## baddeleyite (ZrO2), As incorporated on the O sublattice, O sublattice position coordinated by 3 Zr atoms, mean separation 2.09 Å, total spin magnetization 0 μB (charge state +7), 1 μB (charge state +6)
HSE results
remark: it has rearranged away from the named sites; one charge is never the lowest (negative U); an unsure charge correction
E(7+/6+) - E_VBM: 2.45 eV
E_CBM - E(7+/6+): 2.84 eV

## single interstitial Ge atom in a-Cu50Zr50, inserted into the largest voids, then relaxed, average over sites
r²SCAN results
remark: a learned potential made the glass
Bader effective charge of Ge at its stable site, positive for electron loss: -1.36 e
volume enclosed by the zero-flux surfaces around Ge at its equilibrium site: 21.5 Å³
Ge magnetic moment at the energy minimum: 0 μ_B
distance from Ge to its nearest neighbor at rest: 2.50 angstrom

## a-InGaZnO4 (6.9 OH/nm²), band of the bend of OH bonded to Ga and In (the 2nd highest in wavenumber of 4 such; one mode per cell) at the reacting site before the step O-H* + O-WF5* → (O)2WF4* + HF (earlier: WF6 binds at O-H and loses F as HF), in-plane cell area of 1.2 nm²
r²SCAN+rVV10 results
remark: such values missed their lab check in r2SCAN+rVV10; one small patch, and a learned potential made the glass
harmonic normal-mode frequency: 1026 cm-1
harmonic frequency ω of the deuterated analog (D for H): 768 cm-1

## C in Fd-3m, substitutional Ca dopant, charge state +2, 2 unpaired electrons, free-carrier scattering neglected, defect concentration 1 × 10²⁰ cm⁻³, T = 300 K, RTA
r²SCAN + T-matrix and Boltzmann transport results
remark: this method missed its lab check on dopants that give free carriers; leaves out scattering by the defect's spin or reorientation; may not be converged in the phonon mesh; rough, as its spin state depends on the k-points
phonon frequency at 50% thermal conductivity accumulation: 10 THz
phonon mean free path Λ corresponding to a normalized cumulative thermal conductivity of 50%: 200 nm

## zircon-type HfSiO4, Ni incorporated on the Hf sublattice, lowest formation energy configuration for each q
HSE results
remark: the supercell may bias an open shell's anisotropy; not checked against measurements
algebraically smallest eigenvalue of P_ij, the elastic dipole tensor, in the 0 charge state (positive if the crystal expands): -3.1 eV
P_2 (q = 0), elastic dipole tensor eigenvalue with P_1 ≤ P_2 ≤ P_3 (positive for expansion): 4.8 eV
maximum eigenvalue of the elastic dipole tensor P_ij for q = 0 (positive = expansive): 12.3 eV

## metathesis reaction TiH3I + BH3 → TiH4 + BH2I in the gas phase
collision-limit rate theory on r²SCAN-D4//ωB97X-D3(BJ) results
remark: not checked against measurements; no saddle was found, and the real rate may be far lower; the pair may be trapped as a complex
upper bound on log10(k_∞/cm³ molecule⁻¹ s⁻¹) at 100 °C: -27.6
upper bound on log10(k_∞/cm³ molecule⁻¹ s⁻¹) at 200 °C: -23.7
upper bound on log10(k_∞/cm³ molecule⁻¹ s⁻¹) at 300 °C: -21.2
upper bound on log10(k_∞/cm³ molecule⁻¹ s⁻¹) at 400 °C: -19.4

## F adsorbed on clean ZrN(100), coverage 28.6 nm⁻², reaction 1/2 F2(g) → F(surface), surface area of 0.84 nm² per cell
rev-vdW-DF2//r²SCAN+rVV10 results
remark: not checked against measurements; a rebuilt layer, which a real surface needn't reach; its electronic state is in doubt; the slab may be too thin
average reaction energy from zero to this coverage: -4.04 eV
mean ΔE_rxn from 19.1 nm⁻² up to this coverage: -3.73 eV

## A-type La2O3, Mn incorporated on the La sublattice, charge 0, spin 2, about C1 symmetry, nucleus: La with 7 O at 2.35 to 2.73 Å, 3.38 Å from the atom with the most spin, mean of 2 alike
PBEsol on HSE06 geometries results
net unpaired spin inside the atomic Voronoi polyhedron: 0.004 electrons

## zircon-type ZrSiO4, Cu incorporated on the Zr sublattice
HSE results
remark: this method missed its lab check on levels
emission linewidth at 300 K for hole capture by the -3 charge state: 0.69 eV

## O vacancy with added H near the interface of Al-doped HfO2/SiO2 on Si(001), 0.5 Å into the amorphous SiO2 from interface 2, the first interface of SiO2 with HfO2
r²SCAN results
remark: one site in one model; one charge is only metastable; includes a wider rearrangement of the stack; the same calculation in HSE06 missed its lab check
(+1/0) charge transition level above the Si VBM: 1.80 eV

## reaction 6 Al(C2H5)3(g) + 1/2 [ScCl3]2(g) → Al3Sc(s) + 3 Al(C2H5)2Cl(g) + 12 C2H4(g) + 6 H2(g)
CCSD(T) with measured sublimation enthalpies and rev-vdW-DF2's formation energy of the solid results
ΔH_rxn(298 K): 8.93 eV

## gas-phase protonolysis CpIn + HBr → InBr + CpH
r²SCAN-D4//ωB97X-D3(BJ) results
enthalpy change of the reaction at 298 K: -39.1 kJ mol⁻¹

## short-circuited TiC(111)/ZrO2(001)/TiC(111) capacitor with a polar Pca2_1 film and C-terminated electrodes, 8 cation planes thick, rock-salt TiC strained to fit the film, single domain, polarization counted from cubic fluorite, polarity named as it started, planes counted from the interface that the polarization points away from
r²SCAN+rVV10 results
remark: not checked against measurements; the film didn't stay uniform, so its phase and any polarization are only the starting ones; an electrode reconstructed; an interface reacted
DOS at the Fermi level in cation layer 1: 0.044 per eV per cation
DOS at the Fermi level in cation layer 2: 0.0030 per eV per cation
DOS at the Fermi level in cation layer 3: 0.00021 per eV per cation
DOS at the Fermi level in cation layer 4: 1.9e-05 per eV per cation
DOS at the Fermi level in cation layer 5: 2e-05 per eV per cation
DOS at the Fermi level in cation layer 6: 0.00027 per eV per cation

## amorphous multicomponent oxide with In, Ga and Zn cations in a mole ratio of 2:3:1, In atom (bonded to 5 O at 2.09 to 2.21 Å), melt-quench model no. 7, without defects
r²SCAN results
remark: such values missed their lab check, which had only other elements; a learned potential made the glass
¹¹⁵In nuclear quadrupole coupling constant (C_Q): 264 MHz
asymmetry parameter of the nuclear quadrupole interaction: 0.69

## a-InZnO (In:Zn = 2:1), O atom (bonded to 2 In and 2 Zn; 2.77 Å from the defect) at interstitial H (charge -1; as H on metal; nearest metals Zn at 1.6 Å, Zn at 1.7 Å, In at 2.9 Å, In at 3.3 Å and Zn at 3.6 Å)
HSE06 on r²SCAN geometries results
remark: such values missed their lab check; a learned potential made the glass; usually not the lowest form at this charge; includes a lasting rearrangement of the glass
¹⁷O quadrupole coupling constant (C_Q): -2.01 MHz

## α-cristobalite SiO2(101) with 4.9 single silanols per nm², band of the bend of OH bonded to B (mixed with the B-O stretch of OH bonded to B; the 2nd highest in wavenumber of 3 such; one mode per cell) at the reacting site before the step B-O-H* + Hf(NMe2)4 → B-O-Hf(NMe2)3* + HNMe2 (earlier: BCl3 binds at O-H and loses Cl as HCl, then H2O replaces the grafted group's Cl with OH, releasing HCl (twice)), 1.6 nm² cell
rev-vdW-DF2 results
remark: not checked against measurements
infrared intensity I_⊥ (per cell, field perpendicular to the surface plane): 13 km/mol